Computed values

PBE0@PBE gives Ge4S2SeTe (Pm) (+1% biaxial strain parallel to (001)) a calculated direct band gap of 1.857 eV.

HSEsol gives rutile O2Ti (-1% biaxial strain parallel to (001)) a calculated direct band gap of 3.280 eV. In experiments on unstrained O2Ti (rutile, P42/mnm), the smallest direct gap is 3.2 eV.